Simulation summary

We ran learned potential, on a structure that it relaxed and DFT didn't on the (10-14) surface of Ni15O16 (R-3m) (slab: large) and found that its ML-potential ΔE_ads(COOH) on the ML-relaxed, not DFT-relaxed, structure is -2.44 eV, its ML-potential ΔE_ads(HCOO) on the ML-relaxed, not DFT-relaxed, structure is -0.56 eV and its COOH adsorption energy minus HCOO adsorption energy from a machine learning potential on its own optimised structure without DFT reoptimisation is -1.887 eV.